Simulation summary

With HSE06 hybrid DFT, we obtain for rubidium tin chloride (RbSnCl3) (space group R3m, #160) a calculated band gap of 2.42 eV.
With r2SCAN meta-GGA, we obtain for europium tungsten boride (EuWB4) (space group Cmmm, #65) a shear modulus μ of 180 GPa and a Young's modulus of elasticity of 417 GPa.
Calculations on (C4H4N2)(Br2) (space group C2/m, #12) with r2SCAN+D4 yield a frequency of the most intense infrared-active mode of 25 cm-1, an integrated molar absorption coefficient of the strongest IR line of 151 km/mol per formula unit, a summed intensity of all IR-active modes per unit volume of 6.90 km/mol per Å³, an IR intensity ratio I_max/ΣI of 27 % and a frequency of the highest optical mode at q = 0 neglecting LO–TO splitting of 3182 cm-1.
Calculations on calcium cadmium fluoride (CaCdF4) (space group R-3m, #166) with r2SCAN meta-GGA yield a density of 4.78 g/cm^3, an energy relative to competing phases of 1 meV/atom and a cohesive energy of the solid of 4.48 eV atom⁻¹.